r2SCAN run on ordered KIn0.5Ga0.5Te2 (I-4), I-4 ordered phase, 33% dissimilar pairs (remark: doubtful: the cells may differ in a second way, such as a distortion that only some of them made, so their differences needn't come from the stated change) finished: ΔE relative to the I-4 ordered structure (100% unlike pairs) = 1.110 meV/atom
PBEsol run on cesium rubidium osmium oxide CsRbOsO4 (I-4), I-4 ordered phase, 78% dissimilar pairs finished: ΔE relative to the I-4 ordered structure (100% unlike pairs) = -0.414 meV/atom